Calculated properties

Task: estimate the DD-r²SCAN result for Pd_{Hf} in m-hafnium oxide (N↑ − N↓ equivalent to 1 μB at q = -1 and 0 μB at q = -2, higher-lying local minimum at q = -1) (remark: a lower electronic state was found; the carrier changes its orbital on the way; the host also self-traps holes; such barriers missed their lab check, and real ones can be far lower).
Answer: Marcus hole-capture barrier, q = -2 0.19 eV